First-principles data

## Al3Hf [No. 139], C at an interstitial site neighboring an Al monovacancy, vacancy on the 4d Al site, in a hole beside the vacant site, D022 structure
DFT (r2SCAN) results
remark: not checked against measurements
ΔEf relative to the most stable C site (Al-rich limit set by E_f = 0 for a native defect): 2.48 eV
ΔEf relative to the most stable C site (Hf-rich limit set by E_f = 0 for a native defect): 1.68 eV
formation energy above that of the most favorable C site, for chemical potentials at the middle of their allowed range: 2.08 eV

## Si2Ti [No. 70], C at an interstitial site, a < b < c axis setting
DFT (r2SCAN) results
remark: not checked against measurements
ΔEf relative to the most stable C site (Si-rich limit set by E_f = 0 for a native defect): 0.13 eV